Formula, Case, Functional, Remark, "net GPC (Ru, 400 °C) [atoms/nm²]"
Ru thermal ALD on Ru(0001) with RuH₂(PF₃)₄ as the precursor and O₃ as the co-reactant, "doses: 10 Pa for 2 s then 100 Pa for 10 s, with 5 s purges", a mean-field microkinetic model on r²SCAN+rVV10//rev-vdW-DF2 (worse than guessing on published processes), "this model missed its lab check; no growth of Ru, with solid RuO2 favoured; that may be false, as this functional puts deposition too far uphill; the precursor alone deposits more if its residues can form a compound", 0.029